## the aqueous oxidation of the Si-H bond of Si(OH)-H on an edge of a ten-atom cage cut from silicon and capped with H, as on a (100) face (a cluster model of silicon) by H2O2 with F⁻, 3 further explicit waters, etchant at 1 mol/L, its parts already together, multistep oxidation
ωB97M-V/SMD//B3LYP-D4 results
remark: this method missed its lab check; the change with temperature is unreliable
ΔG‡ at 80 °C (maximum rise in G from the reactants or any prior minimum): 103.7 kJ mol⁻¹
log₁₀(k_TST/s⁻¹) per bond (80 °C, [preassociated etchant] = 1 M): -2.5

## gaseous MoCp(allyl)(CO)2, name: (allyl)dicarbonyl(cyclopentadienyl)molybdenum
G0W0@ωB97X-D3(BJ)//ωB97X-D3(BJ) results
remark: not checked against measurements
ionisation energy of occupied level 19, counted from the highest, degenerate levels grouped: 21.6 eV
ionisation energy of occupied level 20, counted from the highest, degenerate levels grouped: 23.0 eV
ionisation energy of occupied level 21, counted from the highest, degenerate levels grouped: 25.0 eV
ionisation energy of occupied level 22, counted from the highest, degenerate levels grouped: 27.3 eV
ionisation energy of occupied level 23, counted from the highest, degenerate levels grouped: 33.2 eV